{"compound": "trigonal Ni16O15(OH)2", "space_group": "P-3m1", "method": "the RPA on the spins' coupling (on r2SCAN+U's orbitals)", "FM stabilisation energy in the random-phase approximation (RPA) [meV per magnetic atom]": -106}
{"compound": "monoclinic Co5TeO7", "space_group": "P2_1", "method": "the RPA on the spins' coupling (on r2SCAN+U's orbitals)", "FM stabilisation energy in the random-phase approximation (RPA) [meV per magnetic atom]": -76}
{"compound": "KLaTc2O6", "space_group": "Cmmm", "method": "the RPA on the spins' coupling (on r2SCAN+U's orbitals)", "FM stabilisation energy in the random-phase approximation (RPA) [meV per magnetic atom]": -356}
{"compound": "cubic LiMoO2", "space_group": "Fd-3m", "method": "the RPA on the spins' coupling (on r2SCAN+U's orbitals)", "FM stabilisation energy in the random-phase approximation (RPA) [meV per magnetic atom]": -430}
{"compound": "monoclinic Ba2MnO3", "space_group": "C2/c", "method": "the RPA on the spins' coupling (on r2SCAN+U's orbitals)", "FM stabilisation energy in the random-phase approximation (RPA) [meV per magnetic atom]": -97}
{"compound": "rock salt MnO", "method": "the RPA on the spins' coupling (on r2SCAN+U's orbitals)", "FM stabilisation energy in the random-phase approximation (RPA) [meV per magnetic atom]": -69}
{"compound": "monoclinic VSiO3", "space_group": "C2/c", "method": "the RPA on the spins' coupling (on r2SCAN+U's orbitals)", "FM stabilisation energy in the random-phase approximation (RPA) [meV per magnetic atom]": -141}
{"compound": "monoclinic La4Cr4O11", "space_group": "Pm", "method": "the RPA on the spins' coupling (on r2SCAN+U's orbitals)", "FM stabilisation energy in the random-phase approximation (RPA) [meV per magnetic atom]": -268}
{"compound": "rhombohedral Li6Mn2ON2S", "space_group": "R3m", "method": "the RPA on the spins' coupling (on r2SCAN+U's orbitals)", "FM stabilisation energy in the random-phase approximation (RPA) [meV per magnetic atom]": -665}
{"compound": "tetragonal Mn2SiTe4", "space_group": "P-4m2", "method": "the RPA on the spins' coupling (on r2SCAN+U's orbitals)", "FM stabilisation energy in the random-phase approximation (RPA) [meV per magnetic atom]": -372}
{"compound": "rhombohedral Ga3MoO6", "space_group": "R-3", "method": "the RPA on the spins' coupling (on r2SCAN+U's orbitals)", "FM stabilisation energy in the random-phase approximation (RPA) [meV per magnetic atom]": -609}
{"compound": "triclinic VOF", "space_group": "P-1", "method": "the RPA on the spins' coupling (on r2SCAN+U's orbitals)", "FM stabilisation energy in the random-phase approximation (RPA) [meV per magnetic atom]": -60}
{"compound": "hexagonal CsCr2OsO6", "space_group": "P6_322", "method": "the RPA on the spins' coupling (on r2SCAN+U's orbitals)", "FM stabilisation energy in the random-phase approximation (RPA) [meV per magnetic atom]": -33}
{"compound": "monoclinic Cr(NH3)4O(OH)·2H2O", "space_group": "Cm", "method": "the RPA on the spins' coupling (on r2SCAN+U's orbitals)", "FM stabilisation energy in the random-phase approximation (RPA) [meV per magnetic atom]": -128, "RPA cation–anion–cation exchange constant [meV]": -63.8}
{"compound": "monoclinic Fe(BF4)F", "space_group": "C2/c", "method": "the RPA on the spins' coupling (on r2SCAN+U's orbitals)", "FM stabilisation energy in the random-phase approximation (RPA) [meV per magnetic atom]": -13, "RPA cation–anion–cation exchange constant [meV]": -6.7}
{"compound": "monoclinic RbFeO2", "space_group": "Cc", "method": "the RPA on the spins' coupling (on r2SCAN+U's orbitals)", "FM stabilisation energy in the random-phase approximation (RPA) [meV per magnetic atom]": -328}
{"compound": "rhombohedral Ca3CuOsO6", "space_group": "R-3c", "method": "the RPA on the spins' coupling (on r2SCAN+U's orbitals)", "FM stabilisation energy in the random-phase approximation (RPA) [meV per magnetic atom]": -11}